formula; symmetry; theory; result
sodium iridate (Na2IrO3); C2/m; r²SCAN; "plasmonic quality factor −ε1/ε2 at 633 nm 0.00; reflectivity at 633 nm 10 %; visible light transmission (VLT) at 10 nm film thickness 95 %; absolute reflectance anisotropy between polarizations at 633 nm 5 points; mean imaginary relative permittivity ε″ due to interband transitions in the 800–2500 nm range 6.6; average 700–1350 nm optical absorption per particle volume for a small spherical nanoparticle in water 11.0 μm² per μm³"
pilsenite (Bi4Te3); R-3m; r²SCAN; "plasmonic quality factor −ε1/ε2 at 633 nm 0.37; reflectivity at 633 nm 75 %; visible light transmission (VLT) at 10 nm film thickness 9 %"